compound & symmetry & method & resistivity ρ at 300 K [micro-ohm cm] \\
\hline
La2Zn2Sn & Immm & DFT (r2SCAN) & 101 \\